DFT results

1. orthorhombic RuNb5SiGe (Pmm2), 1 + 1 superlattice: r2SCAN+D3(BJ)-ATM calculated band gap 0.00 eV